Calculated properties

HSE06-D3(BJ) on r2SCAN+rVV10 geometries predicts that a single F atom on pristine freestanding graphene (remark: r2SCAN+rVV10 missed the one such barrier measured; bonds of the sheet break open; the atom probably desorbs more easily than it passes; partly strain, at r2SCAN+rVV10's lattice constant) has an energy barrier for passing through the sheet from the landing site of 9.41 eV.
ωB97M-V//ωB97X-D3(BJ) predicts that the reactant complex of the gas-phase protolysis ScCl3 + CH3CH2OH → Sc(CH3CH2O)Cl2 + HCl (singlet) (remark: not checked against measurements) has a ΔH_298 with respect to the isolated reactants of -145.8 kJ mol⁻¹.
r2SCAN+rVV10 gives the etch reaction CuCl2(s) + iPrOH(g) → CuCl(OiPr)(g) + HCl(g) of bulk solid CuCl2 (C2/m) an overall energy of reaction per atom etched of 2.49 eV.
PBE0-D3(BJ) on r2SCAN+rVV10 geometries predicts that the reaction Si-O + HCl → Si-Cl + H-O of one molecule with one Si-O bond in BPSG with an atomic ratio B:P:Si = 3:2:14 (modeled as Si28B6P4O75) (avg. over 3 typical bond sites) (remark: barely checked against measurements; the glass is a bond-switching model; probably about 0.2 eV too low, to judge by coupled cluster on molecules; at some sites the attacked bond doesn't fully break) has an energy of the transition state with respect to the separated reactants (free molecule and glass) of 1.59 eV and a ΔE‡ relative to the molecule's lowest minimum beside the bond of 1.97 eV.
optB88-vdW//rev-vdW-DF2 predicts that (CH3)3CNH2 adsorbed on Mo(110) precovered with 2.3 (EtCp) per nm² (1.75 nm² cell) (remark: the same calculation in rev-vdW-DF2 missed its lab check on clean surfaces; the clean surface's cell may differ in width) has an adsorption energy relative to that on the clean surface (positive = destabilized) of 0.48 eV.
r2SCAN with HSE06 band edges gives Be on the Zr site (Be_{Zr}) in HfZrO4 (Cmmm, #65) a most positive stable charge state of 3 e and a lowest stable charge state of -2 e.
BEEF-vdW on rev-vdW-DF2 geometries gives an ordered monolayer of the carboxylic acid C7H5F9O2 (R-COOH → RCOO* + H*, R = 1H,1H,2H,2H-perfluorohexyl, H* on a surface anion) on clean α-Al2O3(0001) surface (molecules packed at 2.56 per nm², 1 to a cell) (remark: this kind of calculation missed its lab check; such changes were mostly too negative; includes a rearrangement of the surface) a coating-induced vacuum level shift without band bending of -0.60 eV.
r2SCAN meta-GGA predicts that V_O defect in amorphous Ga2O3 (E_F = E_C, 32 sampled sites capable of trapping electrons) (remark: a learned potential made the glass; not checked against measurements) has a fraction of sites with stable charge state +2 of 25 %.
PBEsol ΔSCF on r2SCAN+rVV10 geometries predicts that an N atom (in C8H26N4Sn; bonded to 2 C and Sn) of reacted Sn(NMe2)4 (turned into C8H26N4Sn (with H2 from the slab, on Ge)) on Si0.5Ge0.5(100) with OH and H coadsorbed at the Si and Ge sites, respectively, of every dimer, on alternate sides of the row (adsorbed at a surface density of 0.82 × 10¹⁴ per cm²) (remark: not checked against measurements; one random arrangement of the alloy; other products may be lower) has a N 1s XPS peak shift in binding energy, referenced to the N site bonded to 2 C and Sn in the gas-phase TDMASn precursor of -1.00 eV.
LAK on r2SCAN geometries predicts that an O atom (bonded to 3 Ga; 3.33 Å from the defect) at interstitial H (charge +1; as a hydroxyl; nearest metals Zn at 2.3 Å, Ga at 2.4 Å, Zn at 2.8 Å, Ga at 3.0 Å and Ga at 3.1 Å) in amorphous Ga-Zn-O with Ga:Zn = 2:1 (remark: such values missed their lab check; a learned potential made the glass) has a ¹⁷O quadrupolar coupling constant C_Q of 5.33 MHz.
r2SCAN meta-GGA gives an O atom (bonded to 2 In and 2 Zn; 3.09 Å from the defect) at interstitial H (charge -1; as H on metal; nearest metals Zn at 1.5 Å, Zn at 1.8 Å, Zn at 1.9 Å, Zn at 2.9 Å and Zn at 3.4 Å) in amorphous In-Ga-Zn oxide (In:Ga:Zn = 2:1:3) (remark: not checked against measurements; a learned potential made the glass; usually not the lowest form at this charge; includes a lasting rearrangement of the glass; without the cell's charged background, about 0.2 eV higher per unit of positive charge; with the core hole its sign may differ) an initial-state O 1s core-level binding energy shift relative to the O average in the defect-free film of 0.09 eV and an initial-state O 1s core-level shift (CLS) from the same atom's binding energy in the pristine structure of -0.01 eV.
HSE06 hybrid DFT gives a Ge–N defect pair (Ge_{Ga}–N_{i}) in alpha-GaN (charge +1, spin 1/2, about C1 symmetry, nucleus: N with 1 N at 1.33 Å, 1 Ge at 1.80 Å and 1 Ga at 1.91 Å, part of the defect, 1.33 Å from the atom with the most spin) a ¹⁴N principal hyperfine coupling constant (smallest in magnitude) of -6.58 MHz, a ¹⁴N principal hyperfine coupling constant (middle by magnitude) of -7.09 MHz, a principal ¹⁴N hyperfine coupling constant of largest magnitude of 39.8 MHz and a core spin-polarisation contribution to the ¹⁴N Fermi contact term of -14.9 MHz.
r2SCAN+rVV10 gives polar o-phase (Pca21) Hf0.5Zr0.5O2(001) with TaC(110) top and bottom contacts shorted together (8 cation planes thick, ordered alloy, rock-salt TaC strained to fit the film, abrupt single-domain model, polarization counted from cubic fluorite, at the interface that the polarization points toward) (remark: not checked against measurements; the film reconstructed here) a 2D density of O(film)···Ta(electrode) close contacts of 15.1 per nm², a length of the shortest contact between oxygen in the film and tantalum in the electrode of 2.10 angstrom, an average O(film)–Ta(electrode) bond length of 2.17 angstrom, a 2D density of Zr(film)···C(electrode) close contacts of 6.3 per nm², a length of the shortest contact between zirconium in the film and carbon in the electrode of 2.17 angstrom and an average Zr(film)–C(electrode) bond length of 2.38 angstrom.
ωB97X-D3(BJ) predicts that the product complex of the gas-phase silylation Nb(N(CH3)2)5 + Si2H6 → Nb(N(CH3)2)4(SiH3) + SiH3N(CH3)2 (singlet) has an entropy change from the isolated reactants at 298 K and 1 bar of -150.6 J/(mol K) and a Hirshfeld charge of the first reactant fragment of 0.12 e.
r2SCAN on HSE06 geometries gives Br on the O site (Br_{O}) in monoclinic HfO2 (charge 0, spin 1/2, on the O site with 3 Hf at a mean 2.08 Å, about C1 symmetry, nucleus: Br with 3 Hf at 2.49 to 2.68 Å and 4 O at 2.60 to 2.84 Å, part of the defect, 2.49 Å from the atom with the most spin) (remark: the isotropic part lacks core polarization; in a test radical the isotropic part was over 25% off the all-electron value) an isotropic ⁷⁹Br hyperfine coupling a of -12.1 MHz and an anisotropic ⁷⁹Br hyperfine constant b (A∥ = a + 2b) of -2.10 MHz.
r2SCAN with semicore states gives an O atom (bonded to 1 In, 1 Ga and 1 Zn at 1.84 to 2.06 Å) in amorphous 2:3:1 indium-gallium-zinc oxide (quenched sample no. 4, free of defects) (remark: such values missed their lab check; a learned potential made the glass) a ¹⁷O quadrupolar coupling constant C_Q of 5.59 MHz.
r2SCAN-D4/SMD//B3LYP-D4 predicts that aqueous-phase HF2⁻ attack cleaving the W–N linkage of the WO2(OH)-NHWO2OH cluster representing an oxidized tungsten nitride surface (pathway with the entering group first bound to the metal, at 1 M etchant with 3 more explicit waters) (remark: this method missed its lab check; the metal has fewer neighbors than in many solids, so may react far more easily than its film; the metal may hold too few waters; ωB97M-V's barriers on metals are below measured ones; forms with a further bridge, which can be much lower, were left out) has an effective activation Gibbs energy at 25 °C (maximum rise above the lowest preceding minimum, reactants included) of 24.4 kJ mol⁻¹ and a common logarithm of the transition-state theory (TST) rate per bond per second in 1 molar etchant at 25 °C of 8.5.
r2SCAN ΔSCF gives an O atom (of a hydroxyl; neighbours In at 2.08 Å (which has 5 O), In at 2.10 Å (5 O); H at 0.997 Å; 1.0 Å from the defect) at interstitial H (charge +1; as a hydroxyl; nearest metals Zn at 2.5 Å, In at 2.6 Å, In at 2.7 Å, In at 3.1 Å and Zn at 3.1 Å) in amorphous In-Zn oxide (In:Zn = 2:1) (remark: a learned potential made the glass; includes a lasting rearrangement of the glass; without the cell's charged background, about 0.2 eV higher per unit of positive charge) a XPS chemical shift ΔE_b of the O 1s level relative to its mean in the defect-free film of 1.04 eV.
LAK on r2SCAN geometries predicts that an O atom (bonded to 4 In; 3.45 Å from the defect) at interstitial H (charge +1; as a hydroxyl; nearest metals In at 2.5 Å, In at 2.6 Å, In at 2.7 Å, Ga at 2.8 Å and Ga at 2.8 Å) in amorphous In-Ga oxide (In:Ga = 1:1) (remark: such values missed their lab check; a learned potential made the glass; includes a lasting rearrangement of the glass; the sign means little, as η is near 1) has a ¹⁷O quadrupolar coupling constant C_Q of -2.55 MHz.
LC-ωPBE-D3(BJ)/SMD//B3LYP-D4 predicts that the Ti(OH)3-OTi(OH)3 + H2C2O4 Ti-O bond-cleavage step in water, on a cluster model of TiO2 (pathway with the entering group first bound to the metal, at 1 M etchant with 3 more explicit waters) (remark: this method missed its lab check; no saddle was found, so a constrained structure stands in for it; includes the metal's uptake of water; the metal may hold too few waters; forms with a further bridge, which can be much lower, were left out) has a relative free energy of TS2 at 25 °C (Ti-O bond formation, separated reactants taken as zero) of -6.9 kJ mol⁻¹.
ωB97M-V/SMD//B3LYP-D4 predicts that aqueous-phase Ti–O bond scission by HF + H3O⁺ in the TiO2 model cluster Ti(OH)F2-OTi(OH)3 (extra explicit H2O: 3, etchant: 1 M and pre-associated, path: alternative to the lowest found, first step: metal binds the incoming group) (remark: this method missed its lab check; the metal has fewer neighbors than in many solids, so may react far more easily than its film; the metal may hold too few waters; ωB97M-V's barriers on metals are below measured ones; forms with a further bridge, which can be much lower, were left out) has an effective activation Gibbs energy at 25 °C (maximum rise above the lowest preceding minimum, reactants included) of 65.8 kJ mol⁻¹.
DD-PBE0 on r2SCAN geometries gives an extra Ti atom in amorphous SiOₓ with x = 1.5 (charge q = +1, E_F − E_VBM = E_g/2, mean of the per-cell minimum-energy sites) (remark: not checked against measurements; the glass is a bond-switching model; charge or spin leaves the guest in some cells; the glass settled further in some cells) a solution energy relative to an isolated Ti atom of -2.36 eV.
rev-vdW-DF2 predicts that SiHI2 adsorbed on Co/Si-terminated CoSi(100) precovered with 0.6 iPr-dad per nm² (1.56 nm² cell, iPr-dad: 1,4-diisopropyl-1,4-diazabutadiene) (remark: an adsorbed state may be short-lived) has a d_min(I–Co), adsorbate I to surface Co of 2.63 angstrom, a d_min(Si–Co), adsorbate Si to surface Co of 2.17 angstrom, a shortest Si_ads–Si_surf distance of 2.92 angstrom, a d_min(I–Si), adsorbate I to surface Si of 3.09 angstrom, a maximum I-Si bond length within the adsorbate of 2.82 angstrom and a Si-H bond length of the adsorbed species of 1.52 angstrom.
ωB97M-V//ωB97X-D3(BJ) gives the gas-phase Al(N(CH3)2)3···Br reactant complex of the abstraction giving Al(CH3NCH2)(N(CH3)2)2 + HBr (doublet spin state) (remark: not checked against measurements) a ΔH_298 with respect to the isolated reactants of -184.0 kJ mol⁻¹.
r2SCAN+rVV10 predicts that the reaction Ga(CH3)3(g) + NH2* → NH(Ga(CH3)2)* + CH4(g) (exchange with a surface group; the two bonds swap partners) at a surface In atom on otherwise H-covered InN(0001) (H on three top atoms in four, a neighbouring In bears H, 1.30 nm² cell) (remark: not checked against measurements; other bonds change too; the surface rearranged as it relaxed) has a ΔE_rxn from the separated reactants to the separated products of -0.78 eV, a reaction energy from separated reactants to adsorbed products, before desorption of -0.91 eV and a product desorption energy of 0.13 eV.
ωB97M-V/SMD//B3LYP-D4 predicts that acid hydrolysis of the Al–N bond in the AlN cluster model Al(OH)2(H2O)-NHAl(OH)2(H2O) by aqueous H3O⁺ (microsolvated by 3 additional H2O, c(etchant) = 1 mol/L, bond hydrolysis) (remark: this method missed its lab check; includes the metal's uptake of water; the metal may hold too few waters; forms with a further bridge, which can be much lower, were left out) has a Gibbs free energy of the product complex relative to the separated reactants at 25 °C of -91.3 kJ mol⁻¹.
r2SCAN meta-GGA gives Y interstitial in a-Zr41Si11N48 (relaxation started from the biggest holes in the network, averaged over sites) (remark: this method missed its lab check; a learned potential made the glass; other atoms move most in some hops; an estimate, as the glass settled further at some sites; single hops understate the barrier to diffusion) an E_sol at the saddle point of the easiest hop, referenced to bulk Y of 0.81 eV.
PBEsol on HSE06 geometries predicts that an Al–Al defect pair (Al_{Y}–Al_{Y}) in bixbyite Y2O3 (charge -1, spin 1/2, on the Y site with 6 O at a mean 2.28 Å and the Y site with 6 O at a mean 2.28 Å, about C1 symmetry, nucleus: Y with 6 O at 2.27 to 2.35 Å, 3.8 Å from the atom with the most spin) has a Voronoi spin population of the atom of 0.092 electrons.
DFT-LDA predicts that Gd-doped polar orthorhombic Hf0.75Zr0.25O2 (Pca2₁) with Gd on 6.25% of cation sites and charge-compensating vacancies on 1.56% of O sites (unstressed, one Hf23Zr7Gd2O63 special quasi-random structure, single-domain, long axis labelled 1, positive 3 along the polarization relative to the fluorite parent phase) (remark: not checked against measurements) has a stress-form piezoelectric constant (e33) of -1.52 C/m2, a stress-form piezoelectric constant (e31) of -1.01 C/m2, a stress-form piezoelectric constant (e32) of -1.42 C/m2, a stress-form piezoelectric constant (e15) of -0.11 C/m2 and a stress-form piezoelectric constant (e24) of 0.71 C/m2.
HSE06-D3(BJ)//r2SCAN+rVV10 with a ωB97M-V cluster correction gives the etch step (*Ge)(*GeH)2GeCl + HF(g) → (*Ge)(*GeH)GeClF + *GeH2 (HF breaking the Ge-Ge chain bond) on H-Ge(110) surface with each top Ge atom singly terminated (simulation cell of 1.36 nm²) (remark: r2SCAN+rVV10 missed its lab check on barriers) an E_a (from the adsorbed state) of 2.66 eV, a ΔE_TS vs. isolated reactants of 2.38 eV and a back-reaction barrier of 1.42 eV.
HSE06-D3(BJ)//r2SCAN+rVV10 predicts that the etch reaction PbF2(s) + 2 Hacac(g) → Pb(acac)2(g) + 2 HF(g) of bulk solid PbF2 (Fm-3m) (remark: only r2SCAN+rVV10 has a lab check's verdict) has an overall energy of reaction per atom etched of 2.12 eV.
r2SCAN + Landauer transport predicts that Co at the Σ9 (114)[1-10] symmetric tilt grain boundary in fcc Ir (substituting for Ir, 3.19 solute atoms per nm²) (remark: this method missed its lab check on pure metals' clean boundaries; a lower structure may exist; the functionals differ widely on the added resistance; what a magnetic solute adds depends strongly on the functional; may not be converged) has a spin-up RA product of 1.23 fΩ m² and a specific resistance of the spin-down channel of 1.18 fΩ m².